Simulation summary

crystal & system & method & remark & nuclear quadrupole coupling constant C_Q of ⁷¹Ga [MHz] \\
\hline
amorphous InGaZnO$_{4}$ with a low mass density of 4.75 g cm⁻³ & Ga atom (bonded to 4 O at 1.80 to 1.89 Å) (the higher in coupling of 2 such), melt-quench model no. 8, without defects & HSE06 on r²SCAN geometries & such values missed their lab check; a learned potential made the glass & 21.9 \\